Computed values

An O atom (bonded to 2 In, 1 Ga and 1 Zn; 3.00 Å from the defect) at interstitial H (charge -1; as H on metal; nearest metals Ga at 1.7 Å, Zn at 1.7 Å, Zn at 3.4 Å, In at 3.6 Å and Zn at 3.6 Å) in a-InGaZnO4 at a low density of 4.75 g/cm³ was studied in r²SCAN (remark: such values missed their lab check; a learned potential made the glass; usually not the lowest form at this charge), where its nuclear quadrupole coupling constant C_Q of ¹⁷O equals 2.05 MHz and its η_Q equals 0.65.

Si-terminated fluorite NiSi2(111) with 8.0 H atoms per nm², deposited at random and annealed (mean of 2 samples, cut with its top layer 0.78 Å above the next (Ni) layer, 151 Å² surface cell) was studied in LAK + Boltzmann transport (remark: the same calculation in r2SCAN missed its lab check on pure metals), where its diffusivity of surface scattering, 1 - p (0 if perfectly specular) equals 0.633 and its (ρ_film − ρ_0)·t/2 for a thick film with two identical surfaces equals 19.83 μΩ cm nm.

a 2-atom Ir cluster on bare bixbyite In2O3(111) (lowest-energy motif found, surface reactions not excluded) was studied in r2SCAN+rVV10 (remark: this method missed its lab check; it reacts with the surface, and a lower structure may well be missing), where its energy per atom to break the cluster up completely into isolated adatoms on the surface equals 0.56 eV, its excess energy per atom relative to the bulk metal equals 2.58 eV and its per-atom atomisation energy of the adsorbed cluster into gas-phase atoms, leaving the clean slab equals 4.99 eV.

the C–As pair (neutral atoms, isolated) (lowest state found, repulsive part of V(R), classical collision of moving As with stationary C, lab-frame projectile energy) was studied in scalar-relativistic r2SCAN (remark: not checked against measurements), where its nuclear stopping cross section at 724 eV equals 392 eV Å², its nuclear stopping cross section at 2171 eV equals 643 eV Å², its nuclear stopping cross section at 7238 eV equals 991 eV Å² and its nuclear stopping cross section at 21713 eV equals 1250 eV Å².

gaseous Sb(OMe)2 (name: dimethoxoantimony) was studied in ωB97M-V without VV10//ωB97X-D3(BJ) (remark: not checked against measurements), where its mean static electronic polarizability volume α′ equals 11.2 Å3.

Within RPBE on rescaled r2SCAN geometries, a free-standing (11-20) slab, 0.44 nm thick, of hexagonal WC (P-6m2) (3 ML thick) (remark: functionals differ widely on its moments) is found to have a DOS at E_F of 0.777 states/(eV atom).

Within RPBE//r2SCAN+rVV10, the reaction 2 P (top layer) → P2(g) + a dimer vacancy (desorption of a group V dimer) at the two atoms of one dimer (bare P and bare P) on clean Si(001)-2×1 with −3.0% in-plane biaxial strain (in-plane supercell area 2.22 nm²) (remark: not checked against measurements) is found to have an energy of reaction to the separated products of 3.30 eV.

Within HSE, H-decorated O vacancy near the interface of amorphous Al2O3 on amorphous InGa3Zn2O8 (in the amorphous InGa3Zn2O8, 1.1 Å away from interface 1) (remark: one site in one model; a metastable level; the glass itself may hold the carrier; the passivant doesn't stay bonded at the defect; includes a wider rearrangement of the stack; this method missed its lab check) is found to have an E_t − E_v (+2/+1), a-InGa3Zn2O8 of 2.54 eV.

Interstitial Cl in ZrSi2 (Cmcm) was studied in r2SCAN + defect scattering theory (remark: not checked against measurements; a host atom left its site as it relaxed; another form has nearly the same energy), where its average residual resistivity per at.% over crystal directions, dilute limit equals 67.1 μΩ cm per at.%, its dilute-limit defect resistivity per at.% for current along a equals 45.0 μΩ cm per at.%, its specific residual resistivity along the b axis (dilute limit) equals 129 μΩ cm per at.% and its out-of-plane (c-axis) residual resistivity per at.%, dilute limit equals 27.5 μΩ cm per at.%.

Within transition-state theory on rev-vdW-DF2//r2SCAN+rVV10, the reaction C-H* + RuO4 → C-(RuO4·H)* at a full inhibitor layer of pivalic acid (bound by tBuCOOH + OH* → C5H9O2* + H2O; 0.7 per nm²) on SiOCH, modeled as methylated amorphous SiO2 with 2.8 Si-CH3 and 1.4 OH per nm² (lateral cell area 1.45 nm², under 10 Pa of gas) (remark: not checked against measurements; one patch of a glass that a learned potential made; the slab may have a lower form; with estimated vibrations) is found to have a common logarithm of the forward reaction rate coefficient (per second, from the adsorbed state) at 250 °C of -0.9.

Isopropoxodimethylaluminium adsorbed on amorphous HfO2 with 6.7 OH per nm² (1.19 nm² cell, gas at 10 Pa) was studied in transition-state theory on ωB97M-V//r2SCAN+rVV10 (remark: not checked against measurements; includes a rearrangement of the surface; one patch of a glass that a learned potential made), where its log10 of the equilibrium fractional coverage by the intact molecule at 250 °C, ignoring reactions equals 0.0.

Within ωB97M-V//ωB97X-D3(BJ), the gas-phase DEA reaction IrOBr3 + e⁻ → IrBr3 + O⁻ (remark: not checked against measurements; unsure, as CCSD(T) disagrees) is found to have a thermochemical onset at 0 K of 2.33 eV.

A Cl atom (bonded to B, and to Al of the surface; Cl-B 1.88 Å, Cl-surface Al 2.59 Å) of intact adsorbed BCl3 on amorphous Al2O3 with 7.2 F per nm² (coverage 0.90 per nm²) was studied in PBEsol ΔSCF on r2SCAN+rVV10 geometries (remark: not checked against measurements; one small patch, and a learned potential made the glass; the surface is metastable, as it has a lower form; partly dissociated, with a bond stretched by over 18%; at best metastable, as a reacted form is lower; a bond of the surface opens), where its ΔBE(Cl 2p3/2) vs. Cl bonded to B in BCl3(g) equals -0.87 eV.

Within DD-PBE0, Cl on O's site in amorphous In-Ga-Zn oxide (In:Ga:Zn = 1:1:2) (at an O site originally bonded to Ga at 1.90 Å, Zn at 2.08 Å, In at 2.09 Å, Zn at 2.25 Å, Fermi level at the conduction band minimum, against ½Cl2 and ½O2) (remark: a learned potential made the glass; not checked against measurements; one site in one model; includes a lasting rearrangement of the glass) is found to have an energy required to form the defect in charge state -1 of 2.31 eV.

Within ωB97M-V without VV10//ωB97X-D3(BJ), gaseous TaCl5(NH3) (name: amminepentachlorotantalum) is found to have a total dipole moment of 4.21 D.

Within rev-vdW-DF2//r2SCAN+rVV10, the reaction HF(g) → HF(surface, split or whole) on initially unpassivated, dimerized germanium (100) in the buckled p(2×2) structure, after taking up 3.1 HF per nm² by adsorption (1.28 nm² slab cell) (remark: r2SCAN+rVV10 missed its lab check on metals) is found to have an avg. reaction energy, zero to current coverage of -1.27 eV and a mean reaction energy between 1.6 nm⁻² and this coverage of -1.26 eV.

the F–Bi pair (neutral atoms, isolated) (lowest state found, impact parameter b = 0, vs. E_cm) was studied in scalar-relativistic r2SCAN (remark: not checked against measurements; lacks spin-orbit coupling, which matters here), where its apsis of the collision at 1 eV equals 1.561 Å, its apsis of the collision at 3 eV equals 1.508 Å, its apsis of the collision at 10 eV equals 1.388 Å, its apsis of the collision at 30 eV equals 1.219 Å and its apsis of the collision at 100 eV equals 0.986 Å.

Within ωB97X-D3(BJ), gaseous WOBr⁺ (triplet, cation of: bromooxotungsten) is found to have a W-O internuclear distance of 1.642 Å, a W-Br internuclear distance of 2.323 Å and a Br–W–O angle of 110 °.

The reaction MoCl5 → MoCl5* (between the inhibitors) at a full inhibitor layer of butanethiol (bound by BuSH → C4H9S* + ½ H2; 5.9 per nm²), less one molecule per cell, on clean Mo(110) (lateral cell area 1.54 nm², under 10 Pa of gas) was studied in transition-state theory on optB88-vdW//r2SCAN+rVV10 (remark: not checked against measurements; from a constrained structure, not a true saddle; the adsorbed precursor is ionized, so this holds only at about one per cell; the inhibitors move aside, over an unknown barrier; the top may be a constrained point on the way into the layer; with estimated vibrations), where its log10 of the site-normalized net reaction rate in s⁻¹ at 250 °C, with competing channels neglected equals 4.1, its log10 of the site-normalized net reaction rate in s⁻¹ at 400 °C, with competing channels neglected equals 4.1 and its log10 of the site-normalized net reaction rate in s⁻¹ at 550 °C, with competing channels neglected equals 4.0.

Within r2SCAN+rVV10, polar orthorhombic (Pca21) HfO2 with uncompensated vacancies on 1.56% of the O sites (stress-free, Hf32O63 cell, single domain, axis 1 the long one and 3 along the polarization as counted from fluorite) (remark: not checked against measurements) is found to have a piezoelectric tensor element e33 of -1.52 C/m2, a piezoelectric tensor element e31 of -1.49 C/m2, a piezoelectric tensor element e32 of -1.43 C/m2, a piezoelectric tensor element e15 of -0.22 C/m2 and a piezoelectric tensor element e24 of 0.64 C/m2.

The reaction Si-H* + Si3H8 → Si-SiH(SiH3)2* + H2 on H-passivated Si(100)-2×1 with each dimer atom bonded to one H (in-plane cell area 1.18 nm²) was studied in optB88-vdW//r2SCAN+rVV10 (remark: r2SCAN+rVV10 missed its lab check on barriers), where its reaction barrier from the adsorbed state equals 2.24 eV and its energy of the transition state with respect to the separated reactants equals 1.65 eV.

Within r2SCAN-D4//ωB97X-D3(BJ), gaseous Mo(NtBu)2Me (name: bis(tert-butylimido)(methyl)molybdenum) (remark: not checked against measurements) is found to have an ionisation energy (vertical) of 6.74 eV, an IP_ad of 6.39 eV and a vertical electron affinity EA_v of 0.65 eV.

GaN in the NaCl (B1) structure containing 50% yttrium on the metal sites (σ = 0, single SQS configuration, Ga24Y24N48) was studied in r2SCAN+rVV10, where its Ga effective coordination number equals 3.8, its mean bond length around Ga equals 2.030 Å, its Y effective coordination number equals 5.6, its mean bond length around Y equals 2.371 Å, its N effective coordination number equals 4.0 and its mean bond length around N equals 2.159 Å.

Within r2SCAN + harmonic transition-state theory, a Si dangling bond (backed by three Si, a centre of the Pb family) near the interface of SiO2 on (110) silicon (0.9 Å into the Si from interface 1, total charge 0, reaction: Si• + H2 → Si-H + H) (remark: one path at one site in one model; the released atom ends up bonded, not free; only H's modes are counted; no tunnelling; the same calculation in HSE06 missed its lab check) is found to have a forward-rate isotope ratio, H over D, at T = 125 °C of 4.2, a forward-rate isotope ratio, H over D, at T = 400 °C of 2.7, a KIE (k_H/k_D) of the reverse reaction at 125 °C of 3.6 and a KIE (k_H/k_D) of the reverse reaction at 400 °C of 2.1.

the Cl ligand transfer (C5H5)TiCl3(a) + AlI2(a) → (C5H5)TiCl2(a) + AlClI2(a) on the (110) face of Al3Ti terminated by aluminum was studied in harmonic transition-state theory on RPBE//rev-vdW-DF2 (remark: the program warned about an electronic state; the path may rise further; only an estimate, as no saddle converged), where its log₁₀(k_1/s⁻¹), forward step, per site with θ = 1 for each adsorbed reactant, T = 200 °C equals 7.8, its log₁₀(k_1/s⁻¹), forward step, per site with θ = 1 for each adsorbed reactant, T = 300 °C equals 8.5, its log₁₀(k_1/s⁻¹), forward step, per site with θ = 1 for each adsorbed reactant, T = 400 °C equals 9.1 and its log10 of the reverse rate constant in s⁻¹ at 300 °C, per site at unit coverages equals 5.7.

the third intermediate in the aqueous cleavage of the Si-O bond of Si(NHSiH3)2(OH)-OSiH3 (a cluster model of silicon oxynitride) by acid hydrolysis with H3O⁺ (3 further explicit waters, etchant at 1 mol/L, associative path; at this point: adduct) was studied in B3LYP-D4/C-PCM, where its r(Si–O_leaving) equals 1.711 Å.

the gas-phase dissociation MgI(NH2) → Mg(NH2) + I was studied in PBE0-D3(BJ)//ωB97X-D3(BJ) (remark: not checked against measurements), where its bond strength (BDE, 0 K) equals 3.45 eV.

An O atom (bonded to 1 In and 2 Ga; 2.69 Å from the defect) at an O vacancy (charge 0; the missing O was bonded to 2 In and 1 Ga; nearest metals In at 1.7 Å, In at 1.8 Å, Ga at 2.4 Å, In at 3.0 Å and Ga at 3.4 Å) in amorphous mixed oxide of indium, gallium and zinc in the atomic proportions 3:2:1 was studied in LAK on r2SCAN geometries (remark: such values missed their lab check; a learned potential made the glass), where its nuclear quadrupole coupling constant C_Q of ¹⁷O equals 5.11 MHz.

Within rev-vdW-DF2, an ordered monolayer of the thiol C11H25NS (R-SH → RS* + ½ H2, R = 11-aminoundecyl) on clean Au(111) (surface density 5.49 molecules per nm², 2 in each cell) (remark: this kind of calculation missed its lab check; without the metal adatoms that real thiolates bind; without the herringbone reconstruction) is found to have a monolayer thickness (top atom of the uncoated surface to top atom of the molecules, excluding H) of 15.9 Å.

Within optB88-vdW//rev-vdW-DF2, the reaction Al(CH3O)* → Al* + CH3O* on Al-terminated Al3Ta(110) (remark: this method puts whole depositions too far uphill) is found to have a reaction energy for separately adsorbed reactants and products of -0.31 eV.

Within HSE06 on r2SCAN+rVV10 geometries, polar orthorhombic (Pca21) HfO2 with Ce on 12.5% of the cation sites, with the dopants clustered on neighbouring sites (stress-free, Hf28Ce4O64 cell, uniform polarization reversal with oxygen crossing the cation planes, through Pbcm) (remark: not checked against measurements) is found to have a switching barrier E_b of 193.0 meV per formula unit.

Within r2SCAN on r2SCAN+rVV10 geometries, a free-standing (100) film of 6 cation layers cut from polar orthorhombic (Pca21) Hf0.5Zr0.5O2 (polar axis c, Hf and Zr in alternate planes, 1×2 cell, bare, doped with 2 Gd for Hf and 1 O vacancy per 51 Å² cell, dopants in the middle layers) (remark: not checked against measurements; the doped film is only metastable) is found to have a solution energy with chemical potentials set by bixbyite-type Gd2O3 and m-HfO2 of 0.651 eV per Gd.